Within r2SCAN meta-GGA, LiGaSe2 (Pna21) is found to have an E(VB) − E(VB−1) of 0.03 eV.
Within r2SCAN+rVV10, C13H10CdFNO5 (P-1, no. 2) is found to have an E(VB) − E(VB−1) of 0.08 eV.
Li2CdSnBr6 (R3, no. 146) was studied in r2SCAN+rVV10, where its E(VB) − E(VB−1) equals 0.97 eV.
Within r2SCAN meta-GGA, MgMoN2 (P6_3/mmc, no. 194) is found to have an E(VB) − E(VB−1) of 0.70 eV.
Within r2SCAN meta-GGA, Be2SnGeP4 (I-4, no. 82) is found to have an E(VB) − E(VB−1) of 0.00 eV.
Cs2RbSn2F7 (C2/m, no. 12) was studied in r2SCAN meta-GGA, where its E(VB) − E(VB−1) equals 0.34 eV.
BaAlSiH (P3m1, no. 156) was studied in r2SCAN meta-GGA, where its E(VB) − E(VB−1) equals 0.02 eV.
Ag2SeF6 (C2/m, no. 12) was studied in r2SCAN meta-GGA, where its E(VB) − E(VB−1) equals 0.62 eV.
Li2TaNbS4 (P-6m2, no. 187) was studied in r2SCAN meta-GGA, where its E(VB) − E(VB−1) equals 0.70 eV.
Within r2SCAN+U+rVV10, NiO2 (nickel dioxide) (P6_3/mmc, no. 194) is found to have an E(VB) − E(VB−1) of 0.13 eV.
C15H13Cl2NO2 (P-1, no. 2) was studied in r2SCAN+rVV10, where its E(VB) − E(VB−1) equals 0.06 eV.
LaAuO2 (P6_3/mmc, no. 194) was studied in r2SCAN meta-GGA, where its E(VB) − E(VB−1) equals 0.00 eV.
Within r2SCAN meta-GGA, SrAg2GeSeS3 (P1) is found to have an E(VB) − E(VB−1) of 1.71 eV.
RbAsF6 (R-3m) was studied in r2SCAN meta-GGA, where its E(VB) − E(VB−1) equals 0.00 eV.
K2PdP2S6 (Pnma, no. 62) was studied in r2SCAN+rVV10, where its E(VB) − E(VB−1) equals 0.00 eV.
AcScGeO5 (C2/c, no. 15) was studied in r2SCAN meta-GGA, where its E(VB) − E(VB−1) equals 0.03 eV.
Within r2SCAN+rVV10, BaDy2S4 (Pnma, no. 62) is found to have an E(VB) − E(VB−1) of 0.01 eV.
Na3Ba3SbAs2 (P-62m, no. 189) was studied in r2SCAN+rVV10, where its E(VB) − E(VB−1) equals 0.14 eV.
MgCd2Te3 (Cc, no. 9) was studied in r2SCAN+rVV10, where its E(VB) − E(VB−1) equals 0.00 eV.
Within r2SCAN+rVV10, Rb2BaCdSb2 (Pmc21) is found to have an E(VB) − E(VB−1) of 0.00 eV.
Sr2TeBrCl (C2/m, no. 12) was studied in r2SCAN+rVV10, where its E(VB) − E(VB−1) equals 0.08 eV.
Li3YS3 (R-3, no. 148) was studied in r2SCAN meta-GGA, where its E(VB) − E(VB−1) equals 0.05 eV.
Within r2SCAN meta-GGA, BaZn(SeO3)2 (P2_1/c, no. 14) is found to have an E(VB) − E(VB−1) of 0.00 eV.
P3N3Br3F3 (Cmc21) was studied in r2SCAN+rVV10, where its E(VB) − E(VB−1) equals 0.07 eV.